compound & case & method & remark & thermochemical threshold energy at 0 K [eV] \\
\hline
the gas-phase dissociative ionization e⁻ + Y(NHMe)3 → Y(NHMe)2⁺ + NHMe + 2 e⁻ & - & ωB97M-V//ωB97X-D3(BJ) & not checked against measurements & 9.04 \\
the gas-phase ion-pair formation e⁻ + Ir(CO)(PMe3) → Ir(PMe3)⁻ + CO⁺ + e⁻ & - & CCSD(T)//ωB97X-D3(BJ) & not checked against measurements; includes a large, rough spin-orbit shift; a ground state's spin is unsure & 15.79 \\
the gas-phase ion-pair formation e⁻ + AuMe(PMe3) → Au(PMe3)⁺ + CH3⁻ + e⁻ & - & CCSD(T)//ωB97X-D3(BJ) & not checked against measurements & 8.83 \\
gas-phase dissociative ionization e⁻ + AlMe2(OSiMe3) → AlMe2⁺ + OSiMe3 + 2 e⁻ & - & CCSD(T)//ωB97X-D3(BJ) & not checked against measurements & 12.17 \\
the gas-phase dissociative electron attachment e⁻ + Se(NEtMe)2 → Se(NEtMe)⁻ + NEtMe & - & CCSD(T)//ωB97X-D3(BJ) & not checked against measurements & 0.33 \\
the gas-phase dissociative ionization e⁻ + LaCl3(CO) → LaCl3⁺ + CO + 2 e⁻ & - & B2GP-PLYP-D3(BJ)//ωB97X-D3(BJ) & not checked against measurements & 10.65 \\
gas-phase dissociative electron attachment e⁻ + SnH3(NEt2) → SnH3 + NEt2⁻ & - & CCSD(T)//ωB97X-D3(BJ) & not checked against measurements & 1.89 \\
the gas-phase dissociative electron attachment e⁻ + GeCl2(OiPr) → GeCl(OiPr)⁻ + Cl & - & CCSD(T)//ωB97X-D3(BJ) & not checked against measurements & 0.99 \\
gas-phase dissociative electron attachment e⁻ + PtMe2(PMe3) → PtMe2⁻ + PMe3 & - & r2SCAN-D4//ωB97X-D3(BJ) & not checked against measurements & 0.95 \\
electron-attachment-induced cleavage of vapor-phase HfF$_4$(CO) into neutral HfF$_3$(CO) and the atomic fluorine anion & - & CCSD(T)//ωB97X-D3(BJ) & not checked against measurements & 3.42 \\
gas-phase ion-pair formation e⁻ + Y(allyl)3 → Y(allyl)2⁺ + allyl⁻ + e⁻ & - & PBE0-D3(BJ)//ωB97X-D3(BJ) & not checked against measurements & 7.67 \\
formation of the VCl$_2$(NiPr$_2$)⁺/Cl⁻ ion pair (cation rearranged) in electron collisions with free VCl$_3$(NiPr$_2$) molecules & - & PBE0-D3(BJ)//ωB97X-D3(BJ) & not checked against measurements; a ground state's spin is unsure & 7.38 \\
gas-phase dissociative ionization e⁻ + SeH(NHtBu) → SeH⁺ + NHtBu + 2 e⁻ & - & r2SCAN-D4//ωB97X-D3(BJ) & not checked against measurements & 11.88 \\
gas-phase dissociative ionization e⁻ + La(NH2)(NEtMe)2 → La(NEtMe)2 + NH2⁺ + 2 e⁻ & - & B2GP-PLYP-D3(BJ)//ωB97X-D3(BJ) & not checked against measurements & 15.09 \\
gas-phase dissociative ionization e⁻ + CrCpF → CrCp + F⁺ + 2 e⁻ & - & PBE0-D3(BJ)//ωB97X-D3(BJ) & not checked against measurements & 23.00 \\
the gas-phase dissociative electron attachment e⁻ + Se(OH)(OtBu) → Se(OH) + OtBu⁻ & - & r2SCAN-D4//ωB97X-D3(BJ) & not checked against measurements & 0.66 \\
gas-phase reaction CuCl(pyridine) + e⁻ → CuCl⁻ + pyridine⁺ + e⁻ & py: pyridine & CCSD(T)//ωB97X-D3(BJ) & not checked against measurements & 10.02 \\
gas-phase dissociative ionization e⁻ + Ti(GeH3)(NMe2)3 → Ti(GeH3)(NMe2)2⁺ + NMe2 + 2 e⁻ & - & PBE0-D3(BJ)//ωB97X-D3(BJ) & not checked against measurements; a ground state's spin is unsure & 9.80 \\
gas-phase dissociative electron attachment e⁻ + CoCp(C4H6) → CoCp⁻ + 1,3-C4H6 & ligand: butadiene & B2GP-PLYP-D3(BJ)//ωB97X-D3(BJ) & not checked against measurements; a structure keeps a stray imaginary mode & 2.57 \\
TaCl$_3$(NiPr$_2$) + Cl⁺ + 2e⁻ channel in the electron ionization of gas-phase TaCl$_4$(NiPr$_2$) & - & r2SCAN-D4//ωB97X-D3(BJ) & not checked against measurements & 16.79 \\
gas-phase dissociative ionization e⁻ + PhNMe2 → C8H10N (SMILES [CH2]N(C)c1ccccc1) + H⁺ + 2 e⁻ & parent molecule: N,N-dimethylaniline & CCSD(T)//ωB97X-D3(BJ) & - & 17.43 \\
gas-phase dissociative ionization e⁻ + W(CO)4(NCMe) → W(CO)3(NCMe) + CO⁺ + 2 e⁻ & NCMe: acetonitrile & ωB97M-V//ωB97X-D3(BJ) & not checked against measurements & 16.08 \\
the gas-phase dissociative ionization e⁻ + PMe2(OiPr) → PMe2 + OiPr⁺ (rearranged) + 2 e⁻ & - & CCSD(T)//ωB97X-D3(BJ) & not checked against measurements & 9.41 \\
gas-phase dissociative electron attachment e⁻ + RuH(iPr-amd)(CO)2 → RuH(CO)2 + iPr-amd⁻ & iPr-amd: N,N'-diisopropylacetamidinato & r2SCAN-D4//ωB97X-D3(BJ) & not checked against measurements & 2.44 \\